DFT results

With r2SCAN, we obtain for the (100) surface of Pd8Ag [I4/mmm] (8.3 Å film) a theoretical band gap of 0.00 eV.

Calculations on a (101) film of Ta5W4Zn (about 13 Å thick ({510} on the underlying cubic axes)) with PBEsol yield a lattice constant a of 3.235 Å, a lattice constant b of 15.97 Å, a mean distance to the nearest neighbour of 2.700 Å and a height between the outermost atoms of 11.60 Å.

Calculations on TaPd [P4/mmm] with WC (remark: without LO-TO splitting) yield a highest zone-center phonon of 181 cm-1.

Calculations on disodium disulfate [P1̄, No. 2] with HSE06 yield a lattice constant a of 6.809 Å, a lattice constant b of 6.928 Å and a lattice constant c of 6.958 Å.

Calculations on a neutral Si vacancy in MnP-type NiSi [Pnma] (32-atom cell) with LDA yield a density of states within about 0.4 eV of the Fermi level of 0.292 states/eV per atom.

Calculations on Sb substituting for Te (Sb(Te)) (next to 1 Hg and 3 Zn) in HgZnSTe [P2, No. 3] (doped with 16.7% antimony) with HSE06+D3(BJ) yield a theoretical widest gap near the Fermi level of 1.081 eV and a theoretical gap between filled and empty levels of 0.000 eV.

Calculations on Sb substituting for Bi (Sb(Bi)) (3-fold site) in Bi₂AsS₂ [C2/m, No. 12] (doped with 5% antimony) with HSE06 yield a theoretical widest gap near the Fermi level of 0.785 eV and a theoretical gap between filled and empty levels of 0.785 eV.

With PBEsol, we obtain for the (100) surface of CsTaSBr₄ [C2, No. 5] (11.3 Å thin film) a surface energy of 0.02 J/m2.

With PBEsol, we obtain for the (110) surface of Ti₅Ru [P4/mmm, No. 123] (6.4 Å thin film) a surface energy of 2.03 J/m2.

With HSE06, we obtain for Cd₃ZnS₄ [R3m, No. 160] a volume of 24.1 Å³/atom.

Calculations on Br substituting for Cl in ZrICl [C2/m] (8.33% Br) with HSE06+D3(BJ) yield a theoretical widest gap near the Fermi level of 1.082 eV and a theoretical gap between filled and empty levels of 1.082 eV.

Calculations on Zr₂TaSi₂ [P4/mbm, No. 127] with LDA yield a volume of 16.9 Å³/atom.

Calculations on La₃Au₂ [Fmmm, No. 69] with LDA yield a density of states within about 0.4 eV of the Fermi level of 1.137 states/eV per atom.

With LDA, we obtain for a (100)-oriented film of YMnPdSi₂ (ca. 8 Å thick) a theoretical band gap of 0.00 eV.

With HSE06, we obtain for neutral interstitial F (Fᵢ) in In₂AlN₂As [Imm2, No. 44] (30-site supercell, all Δμ = 0 relative to the elemental phases) (remark: doubtful: it includes the strain energy of another functional's geometry) a formation energy of -2.21 eV.

With PBEsol, we obtain for a neutral La vacancy (site 4 of 5) in MgLa12In3 [P4/mmm] (32-atom cell, from the pure elements) a formation energy of 1.44 eV.

With PBEsol, we obtain for Ti₄Ru [R3̄m, No. 166] (remark: without LO-TO splitting) a highest zone-center phonon of 263 cm-1.

Calculations on the (110) surface of Co₅GeSi₄ [P4/m, No. 83] (13.6 Å thin film) with HSE06 yield a work function of 4.65 eV.

With LDA, we obtain for the (100) surface of TlAsSe3 [P21] (19.1 Å film) (remark: doubtful: it includes the strain energy of another functional's geometry) a surface energy of 0.35 J/m2.

Calculations on CaMg5P4 [P-3m1] with LDA yield a theoretical band gap of 1.16 eV.

Calculations on W substituting for Ti (W(Ti)) in ZrTi₂H₄ [Fd3̄m, No. 227] (1/16 substitution) with PBEsol (remark: doubtful) yield a substitution energy of 1.21 eV.

With LDA, we obtain for Sr substituting for Mg (Sr(Mg)) in wurtzite magnesium telluride [P6₃mc, No. 186] (1/24 substitution) (remark: doubtful: it includes the strain energy of another functional's geometry) a substitution energy of -0.86 eV.

Calculations on Cr substituting for Re (Cr(Re)) (next to 3 Re, 1 S, 3 Se and 2 Te) in Re₂SSe₂Te [P1̄, No. 2] (1/12 substitution) with r2SCAN+rVV10 (remark: doubtful: it includes the strain energy of another functional's geometry) yield a substitution energy of -0.06 eV.

With r2SCAN, we obtain for Pb substituting for Si (site 1 of 3) in Ba2MgZn3Si4 [P-4m2] (12.5% Pb) a lattice constant a of 4.529 Å, a lattice constant c of 10.83 Å, a mean distance from the doped site to its 4 nearest neighbours of 2.818 Å and a change in volume per atom of 3.976 %.

Calculations on Ga substituting for As (Ga(As)) in Sb₂AsS₂ [C2/m, No. 12] (1/6 substitution) with optB88-vdW yield a theoretical widest gap near the Fermi level of 0.474 eV and a theoretical gap between filled and empty levels of 0.474 eV.

Calculations on MnCo6P4 [P-6m2] with r2SCAN yield a lattice constant a of 6.482 Å and a lattice constant c of 3.320 Å.

Calculations on a 2D sheet of manganese disulfide [P3̄m1, No. 164] (layer count 3) with r2SCAN+rVV10 yield an electron affinity of 5.60 eV.

Calculations on a 2D sheet of InGaSeTe [P6₃mc, No. 186] (layer count 3) with HISS+SOC (remark: doubtful) yield an electron affinity of 4.62 eV.

With MS-PBEl, we obtain for a neutral Al interstitial (Alᵢ) in V₃Ir₄Al₈ [Pm3̄m, No. 221] (30-site supercell, all Δμ = 0 relative to the elemental phases) (remark: doubtful: it includes the strain energy of another functional's geometry) a formation energy of 0.05 eV.

With PET-OMat-S (machine-learned potential), we obtain for the (001) surface of rubidium triiodide [Pnma, No. 62] (14.7 Å thin film) a surface energy of 0.05 J/m2.

Calculations on the (001) surface of TaNb₁₁ [Immm, No. 71] (14.8 Å thin film) with r2SCAN+SOC (remark: doubtful: it includes the strain energy of another functional's geometry) yield a surface energy of 2.43 J/m2.

With r2SCAN, we obtain for P substituting for O (P(O)) (site 1 of 4) in HfVO₄ [C2/m, No. 12] (1/24 substitution) a theoretical widest gap near the Fermi level of 0.832 eV and a theoretical gap between filled and empty levels of 0.832 eV.